Task: estimate the DFT (LDA) result for a (100)-oriented Fe2GePY surface in I4mm, No. 107 (3.9 Å thick).
Answer: γ_surf 2.2 J/m^2

Q: What does mTASK give for the (10-10) face of Nb-Pd-Al compound Nb2PdAl3 in P63/mmc, No. 194 (4.5 Å thick)?
A: The density of states within about 0.2 eV of the Fermi energy is 0.695 states/eV per atom.

Q: What does DFT-HSE06 give for the (100) face of Ir-Rh-In compound Ir3RhIn4 in I4/mmm, No. 139 (6.9 Å thick)?
A: The vacuum work function is 4.7 eV.

Task: estimate the DSH result for Bi3SbSe3 in P21/m.
Answer: computed maximum bandgap in the neighbourhood of the Fermi energy 0.616 eV and computed highest occupied to lowest unoccupied eigenvalue gap 0.616 eV

Task: estimate the HSE06+D3(BJ) result for neutral In on the Rh site (In_{Rh}) in indium rhodium fluoride (InRhF6) in C2/m, No. 12 (32-atom simulation cell).
Answer: computed maximum bandgap in the neighbourhood of the Fermi energy 4.200 eV and computed highest occupied to lowest unoccupied eigenvalue gap 4.200 eV

Task: estimate the DFT-r2SCAN result for the (10-10) surface of LaZrPd2Sb2 in P-3m1 (7.9 Å film).
Answer: average nearest-neighbour interatomic distance 2.780 Å, geometric slab thickness excluding atomic radii 6.526 Å and shortest interatomic distance 2.604 Å

Q: What does DFT-PBEsol give for hafnium gallium carbide (Hf2GaC) in Cmcm, No. 63?
A: The mean atomic volume is 16 A^3/atom.

Task: estimate the r2SCAN+rVV10 result for Co substituting for Se in β-InSe in P63/mmc (25% Co) (remark: doubtful).
Answer: total magnetic moment per cell 0.359 μB and largest local magnetic moment (spin contribution) 0.486 μB